Formula; Space group; Case; Theory; Result
tetragonal AlMoRh2; P4/mmm, tetragonal; -; rSCAN; density of states within about 0.4 eV of the Fermi energy 0.426 states/eV per atom
trigonal Pd2Y3Zn; P-3m1, trigonal; neutral yttrium vacancy (V(Y)) (next to 7 Pd, 6 Y and 1 Zn), 36-atom supercell; GAM; density of states within about 0.4 eV of the Fermi energy 0.766 states/eV per atom
PtS2Se4Ta2; -; phosphorus at the selenium position (P(Se)) (3-fold site) in a sheet, dopant: P, 25%; DFT-LDA; density of states within about 0.4 eV of the Fermi energy 0.395 states/eV per atom
orthorhombic La2N2Ni; Fmmm, orthorhombic; -; r2SCAN meta-GGA; "density of states within about 0.4 eV of the Fermi energy 0.398 states/eV per atom; Hill shear modulus 54.99 GPa; E_Hill 142.8 GPa; Poisson's ratio (Voigt–Reuss–Hill average) 0.299; polycrystalline longitudinal elastic wave velocity vl 5.189 km/s; isotropic aggregate VS 2.778 km/s"
cubic MgNY3; Pm-3m, cubic; -; optB88-vdW; density of states within about 0.4 eV of the Fermi energy 0.888 states/eV per atom
tetragonal ordered PtNi2Al2.5Ga0.5; I4mm, tetragonal; close dopant pair; r2SCAN meta-GGA; "density of states within about 0.4 eV of the Fermi energy 0.392 states/eV per atom; pairwise interaction energy ΔE_int (positive = repulsive) 0.167 eV"
cubic AlMn; Pm-3m, cubic; indium at the aluminum position (In(Al)), 1 out of 16; DFT (PBEsol); "density of states within about 0.4 eV of the Fermi energy 0.977 states/eV per atom; spin polarization P close to the Fermi level -73.71 %; net magnetic moment of the simulation cell (spin only) 29.63 μB; largest on-site spin moment 1.866 μB"
tetragonal AgInTiZn; P4mm, tetragonal; cadmium at the indium position (Cd(In)), 1 out of 8; r2SCAN meta-GGA; density of states within about 0.4 eV of the Fermi energy 0.562 states/eV per atom
orthorhombic Bi2CoHf4Zr2; Amm2, orthorhombic; -; HSE06 hybrid DFT; density of states within about 0.4 eV of the Fermi energy 0.502 states/eV per atom
tetragonal Hf2Pd9Sn; P4/mmm, tetragonal; zirconium at the hafnium position (Zr(Hf)), 1 out of 4; r2SCAN meta-GGA; density of states within about 0.4 eV of the Fermi energy 0.168 states/eV per atom
tetragonal AlCu2Se4Zn; I-42m, tetragonal; gallium at the aluminum position (Ga(Al)), 1 out of 4; r2SCAN+rVV10+SOC; density of states within about 0.4 eV of the Fermi energy 0.485 states/eV per atom
hexagonal AsBNb2; P6_3/mmc, hexagonal; tin at the arsenic position (Sn(As)), 1 out of 8; HSE06 hybrid DFT; density of states within about 0.4 eV of the Fermi energy 0.257 states/eV per atom